First-principles data

According to r²SCAN, B on Si's site with added H near the interface of HfO2/SiO2 on Si0.75Ge0.25(001) strained to Si (3.1 Å into the Si0.75Ge0.25 from interface 1, its upper (001) face against SiO2) (remark: one site in one model; one charge is only metastable; the same calculation in HSE06 missed its lab check) has a defect transition level (0/-1) above EV of Si0.75Ge0.25 of 0.64 eV.

According to r²SCAN, a Si vacancy close to the interface of a Si0.75Ge0.25 epilayer pseudomorphically strained to Si(001) (7.5 Å into the Si from interface 1, at a site bonded to 4 Si) (remark: one site in one model; the same calculation in HSE06 missed its lab check) has a defect transition level (0/-1) above EV of Si0.75Ge0.25 of 0.28 eV and a defect transition level (-1/-2) above EV of Si0.75Ge0.25 of 0.41 eV.

According to HSE, interstitial hydrogen near the SiO2-on-Si0.75Ge0.25(001) interface, Si0.75Ge0.25 strained to Si (1.9 Å from interface 2 in a-SiO2, bonded to 1 O for q = +1 and to 1 Si for q = -1) (remark: one site in one model; a lower state of another sort isn't counted; its depth differs with its charge; this method missed its lab check) has a defect transition level (+1/-1) above EV of Si0.75Ge0.25 of 0.62 eV, a depth of the (+1/-1) level below the Si0.75Ge0.25 conduction band minimum of 0.29 eV, an ε(+1/-1) − E_VBM, a-SiO2 of 4.90 eV and a trap depth below the conduction band of amorphous SiO2, +1/-1 transition of 2.58 eV.